Simulation summary

With r²SCAN molecular dynamics, we obtain for the recoil ejection of H from the surface of β-Si3N4(10-10) with 4.5 NH2 and 4.5 NH per nm² (kick along the outward normal to the H atom, which has 1 H-N bond to the surface and is outermost, 1.32 nm² cell at 0 K, one trajectory after a recoil of 5.526 eV) an E<sub>⊥</sub>(H) at t = 1.73 fs of 3.95 eV, an E<sub>⊥</sub>(H) at t = 4 fs of 1.52 eV, an E<sub>⊥</sub>(H) at t = 8.28 fs of 0.33 eV, an E<sub>⊥</sub>(H) at t = 15.24 fs of 0.25 eV, an E<sub>⊥</sub>(H) at t = 22.51 fs of 0.26 eV and an E<sub>⊥</sub>(H) at t = 29.81 fs of 0.25 eV.
Calculations on the recoil ejection of H from the surface of H-passivated Si(100)-2×1 (one H on every dimer atom) after an uptake of 0.8 HCl/nm² (kick along the outward normal to the H atom, which has 1 H-Si bond to the surface and lies 0.49 Å below the highest atom, 1.18 nm² cell at 0 K, one trajectory after a recoil of 3.693 eV) with r²SCAN molecular dynamics yield an E<sub>⊥</sub>(H) at t = 2.14 fs of 2.59 eV, an E<sub>⊥</sub>(H) at t = 4.95 fs of 1.17 eV, an E<sub>⊥</sub>(H) at t = 9.2 fs of 0.51 eV and an E<sub>⊥</sub>(H) at t = 15.28 fs of 0.25 eV.